PET-MAD-S 1.6 (machine-learned potential) gives Si2CGe (space group Pmn21) a formation energy of 0.16 eV per atom.
PBEsol predicts that Ba2SbI (space group P3m1) has a formation energy of -1.39 eV per atom.
PBEsol gives Zn6SeTe5 (space group Cm) (remark: without LO-TO splitting) a highest zone-center phonon frequency of 202 cm⁻¹.
PW91 gives a sheet of PbSn3O4 a calculated band gap of 2.62 eV.
SCAN gives a sheet of MnBi2Te4 a net magnetic moment of 0.71 μB per atom.
PET-OMat-S (machine-learned potential) predicts that CdZn2S3 (space group P3m1) has a volume of 22.1 Å³ per atom.
PBE predicts that InBSb2 (space group R3m) has a density of states within about 0.2 eV of the Fermi level of 0.206 states/eV per atom and a mean Fermi velocity of 4.284 10⁵ m/s.
PBEsol predicts that AuAg9In2 (space group P4/mmm) (-1.2% biaxial strain in the (100) plane) has a lattice constant c of 12.01 Å, a density of 11.24 g/cm³, a mean distance to the nearest neighbour of 2.851 Å, a shortest distance from Au to its first shell of neighbours of 2.824 Å, a longest distance from Au to its first shell of neighbours of 2.932 Å and a strain normal to the (100) plane of 1.471 %.
r2SCAN predicts that a sheet of SnSSe has a lattice constant a of 3.757 Å, a lattice constant b of 6.491 Å, a mean distance to the nearest neighbour of 2.619 Å and a height between the outermost atoms of 3.196 Å.
RPBE predicts that a sheet of ReSTe has a density of states within about 0.2 eV of the Fermi level of 0.928 states/eV per atom.
LDA gives TaNbO2S2 (space group Cm) a calculated band gap of 0.00 eV.
PBE predicts that Cd3F2Br2Cl2 (space group Fmmm) (-1% uniaxial strain along [001]) has a volume of 29.8 Å³ per atom.
PBEsol gives PtInAl (space group F-43m) (+3.6% biaxial strain in the (001) plane, other dimensions held) a density of states within about 0.2 eV of the Fermi level of 0.404 states/eV per atom, a mean Fermi velocity of 10.39 10⁵ m/s, an energy relative to the unstrained cell of 38.36 meV/atom and a mean in-plane stress, positive in tension of 8.036 GPa.
PBEsol predicts that Sn3Ge3Si2 (space group Pmm2) (+2% uniaxial strain along [010]) has a volume of 26.6 Å³ per atom.
GFN1-xTB (tight binding) gives ordered Sn0.25Si0.75 (space group Fmm2) (+1.5% biaxial strain in the (010) plane) a volume of 25.8 Å³ per atom.
PBEsol gives Hf5C4N (space group R-3m) a volume of 12.1 Å³ per atom.